DFT results

With r²SCAN+rVV10, we obtain for a-As-Se-Ge (35 at.% Se and 25 at.% Ge, balance As) (remark: a learned potential made the glass) an electronic dielectric constant of 11.1 and a static dielectric constant of 16.1.
With r²SCAN+rVV10, we obtain for amorphous B41Al40Si19 oxide (remark: a learned potential made the glass) an electronic dielectric constant of 2.45 and a static dielectric constant of 5.56.